First-principles data

When a N atom occupying a Se lattice site in orthorhombic AuRbSe (Cmcm, #63) is calculated with r²SCAN+rVV10 with HSE06 band edges, the number of unpaired electrons (q = 0) is 1 and the number of unpaired electrons (q = -1) is 0.00.